{"compound": "baddeleyite-type hafnium(IV) oxide", "system": "complex of a lanthanum dopant on a hafnium site and a fluorine dopant on an oxygen site, in its lowest form at each charge", "method": "DD-r²SCAN", "remark": "its two charges lie on unlike sites or axes; not checked against measurements", "(+/0) level relative to the valence band maximum [eV]": 0.99, "d(E_T − E_V)/dp, +1/0 level [meV/GPa]": 10, "pressure coefficient of the depth of the (+1/0) charge transition level below the conduction band edge [meV/GPa]": -2}
{"compound": "wurtzite GaN", "space_group": "P63mc", "system": "Fe on Ga's site next to interstitial N, net spin 3 μB at charge +1 and 4 μB at charge 0, in a metastable form at charge +1", "method": "r2SCAN meta-GGA", "remark": "may be a broken-symmetry spin state; this method missed its lab check", "(+/0) level relative to the valence band maximum [eV]": 0.96, "(+/0) level's depth below the conduction band minimum [eV]": 1.40}